When an In atom (bonded to 5 O at 2.09 to 2.20 Å) in amorphous InGaZnO4 of low density (5.53 g/cm³) (defect-free, quenched sample 7) is calculated with r2SCAN with semicore states (remark: such values missed their lab check, which had only other elements; a learned potential made the glass), the ¹¹⁵In quadrupolar coupling constant C_Q is 324 MHz.

We ran harmonic transition-state theory on rev-vdW-DF2 on the reaction PhEt* → cyclo[C(CHCH3)CHCHCHCHCH]* + H* on Mo(111) (PhEt: ethylbenzene) (remark: this method missed its lab check on barriers) and found that its lg(k_fwd/s⁻¹) at 200 °C is 11.3, its lg(k_fwd/s⁻¹) at 300 °C is 11.6, its lg(k_fwd/s⁻¹) at 400 °C is 11.8, its log₁₀(k_−1/s⁻¹), reverse step, per site with θ = 1 for each reacting adsorbate, T = 300 °C is 7.0 and its log10 of the reactive uptake coefficient per gas-surface collision at T = 300 °C is 0.0.

We ran rev-vdW-DF2//r2SCAN+rVV10 on the etch step (*O)3Si(OH) + H2O(g) + NH3(g) → (*O)2Si(OH)2 + *OH + NH3(g) (H2O breaking the Si-O back bond, with NH3 as the proton's relay) on amorphous SiO2 with 4.1 OH per nm² (at the Si that starts bonded to O at 1.59, O at 1.62, O at 1.64 and O at 1.65 Å, whose 1.62 Å bond breaks, 1.45 nm² cell) (remark: not checked against measurements; one patch of a glass that a learned potential made; one site of one small amorphous model; the surface is metastable, as it has a lower form) and found that its E(slab with both reactants co-adsorbed) − E(slab) − ΣE(isolated molecules) is -1.57 eV, its reaction energy from separated reactants to separated products is 0.18 eV, its overall reaction energy at the best site identified (reactants and products both separated) is -1.22 eV and its reaction energy ΔEr (free reactants to adsorbed products, desorption excluded) is -0.63 eV.

When model 2 of the a-SiO2/a-InGaZnO4 interface with a nearby O vacancy and added S (1.3 Å into the a-InGaZnO4 from interface 2) is calculated with HSE (remark: one site in one model; a lower structure may be missing; not checked against measurements), the energy released on binding a free S atom, with the Fermi level at the conduction-band minimum of amorphous InGaZnO4 is 3.94 eV.

When a freestanding Hf0.5Zr0.5O2 membrane with (111) faces and 5 cation layers, derived from the polar oIII polymorph (Pca2_1) (polarization along the c axis, alternating Hf/Zr layers, coverage of 5 H2O per 45 Å² on each surface) is calculated with r2SCAN+rVV10 (remark: not checked against measurements), the normalised mid-film polar displacement δ/δ_bulk along the bulk displacement direction is 75 %, the magnitude of the in-plane cation–anion polar displacement at the film center is 0.219 Å and the mid-slab polar offset of cations from anions in the direction of the positive surface is 0.062 Å.

We ran PBE0-D3(BJ)//ωB97X-D3(BJ) on the gas-phase ion-pair formation e⁻ + CoCp → Co⁺ + Cp⁻ + e⁻ (remark: not checked against measurements) and found that its thermodynamic threshold energy at 0 K is 8.72 eV.

When Cu_i in monoclinic hafnia (P2_1/c, monoclinic) (charge 0, spin 1/2, about C1 symmetry, nucleus: O with 4 Hf at 2.09 to 2.30 Å and 1 Cu at 2.20 Å, 2.2 Å from the atom with the most spin) is calculated with DD-PBE0 on HSE06 geometries (remark: this charge is never the stable one), the isotropic hyperfine interaction with the oxygen-17 nucleus is -52.2 MHz, the axial component of the ¹⁷O hyperfine tensor, (A∥ − A_iso)/2 is -10.6 MHz, the quadrupolar coupling constant χ of oxygen-17 is 1.30 MHz and the spin-up minus spin-down electron count in the atom's Voronoi cell is 0.076 electrons.

We ran rev-vdW-DF2 on r2SCAN+rVV10 geometries on the reaction Al-O + CH3OH → Al-OCH3 + H-O of one molecule with one Al-O bond in amorphous Al2O3 (at one 1.73 Å bond picked for a low transition state, with the attacked Al bonded to 4 O, and the leaving O to 3 Al at angles of 127° and 134° to the bond) (remark: the same calculation in r2SCAN+rVV10 missed its lab check on reaction energies; a learned potential made the glass; other bonds change too; the search is unsure in glasses with a metal; the attacked bond doesn't fully break; includes a lasting rearrangement of the glass) and found that its E(product) − E(empty glass) − E(free molecule) is 1.10 eV.

We ran HSE on w-AlN with Ca at 6.25% of the metal sites and charge-balancing vacancies at 2.08% of the N sites (cell and ions relaxed to zero stress, single Al45Ca3N47 SQS cell) (remark: the same calculation in r2SCAN+rVV10 missed its lab check) and found that its electromechanical coupling coefficient k_t² is 16.0 %.

When wurtzite AlN with 50% Lu on the cation sublattice (zero pressure, single Al24Lu24N48 SQS realization, lowest switching path found with all atoms free to move independently, 48 f.u.) is calculated with DFT-LDA (remark: not checked against measurements), the activation barrier for ferroelectric switching is 37.9 meV per formula unit.

When Al on Si's site next to interstitial O in diamond cubic Si (Fd-3m) (charge -1, atom: Al with 1 O at 1.69 Å and 3 Si at 2.40 Å, part of the defect) is calculated with HSE06 ΔSCF on r2SCAN geometries (remark: such values missed their lab check, which had only other elements; one k-point can split like atoms by about 0.3 eV), the Al 2p BE shift referenced to the aluminum-on-silicon defect with charge -1 is 0.08 eV.

We ran RPBE on r2SCAN geometries on Nb_W at the unstable stacking fault along the 1/2[11-1] slip path on (112) in W (tungsten) (Im-3m, cubic) (remark: not checked against measurements) and found that its ΔE_seg (site adjacent to the fault plane, nearest position, negative = segregation favored) is 0.010 eV.

When S substituting for Ti at the coincidence interface of C54 TiSi2(001) with bcc Ta(110) (solute areal density 1/(1.18 nm²), lattice-matched with 6:15 surface cells at a relative rotation of 10.7°, Ta lattice strained 1.6% and 0.2%, lattice parameters ordered a < b < c) is calculated with r²SCAN (remark: not checked against measurements; an idealized interface, with no sites tried inside the Ta), the solute binding energy at the most stable site relative to a substitutional site in bulk TiSi2, negative if bound is -3.26 eV.

We ran transition-state theory on rev-vdW-DF2//r2SCAN+rVV10 (no better than guessing on published processes) on the initial uptake of tricarbonyl(trimethylenemethane)ruthenium after the inhibitor butanethiol (100 Pa; a full layer wherever it stays) on bare Pt(111) vs. a-SiO2 (4.1 OH/nm²) (under 10 Pa of precursor) (remark: this method missed its lab check on sticking probabilities; first steps on ideal surfaces, not a film's selectivity; one patch of a glass that a learned potential made; the reference surface relaxed to a lower form; the slab has a lower form; this approach missed its lab check on selectivity; uptake on Pt(111) may be too low) and found that its base-10 logarithm of the uptake rate on Pt(111) relative to SiO2 at 150 °C is -40.4.

We ran r2SCAN+rVV10 on Et2Zn on a clean Cu(100) surface (non-dissociative adsorption, θ = 0.99 nm⁻²) and found that its length of the shortest adsorbate-to-surface Zn-Cu bond is 2.44 Å, its length of the shortest adsorbate-to-surface C-Cu bond is 2.46 Å and its largest adsorption-induced change in Zn-C bond length is 0.087 Å.

When the C11b MoSi2(110)/O/C11b MoSi2(110) junction with 2.8 O atoms/nm² (sequence from the lowest layer up, close-packed atomic rows parallel to each other) is calculated with RPBE (remark: the same calculation in r2SCAN missed its lab check; an idealized interface), the W_sep at the weakest cut is 2.30 J m-2.